| Formula | Symmetry | Case | Functional | Remark | Density of states within about 0.4 eV of the Fermi energy [states/eV per atom] |
|---|---|---|---|---|---|
| Ag1 Au4 Ni4 Pd1 Sr2 | C2, #5 | - | WC | doubtful: the average over energy may be far from the value at the Fermi level itself, and can even change the other way | 1.059 |
| Ca2Cu4ZnGe3 | P-4m2 | Al substituting for Zn, 1 in 4 | DFT-PBEsol | - | 0.386 |
| As1 Au1 N2 Ti4 | P-6m2, #187 | tin-on-arsenic substitution (Sn_As), substitution level 1/4 | optB86b-vdW | - | 0.607 |
| Ag1 Bi1 F5 | C2/c, #15 | - | DFT-HSE06 | - | 0.157 |